Calculated properties

[PBE] ordered Ba0.75Sr0.25F2 (Pm-3m) (remark: doubtful: it includes the strain energy of another functional's geometry): excess enthalpy over a mechanical mixture of Fm-3m BaF2 and Fm-3m SrF2 = 11.39 meV/atom